[PBEsol] CaGa intermetallic (Cmcm), fixed CaSi cell (remark: doubtful): ⟨d⟩ from the Ga site to its 2 NNs = 2.464 Å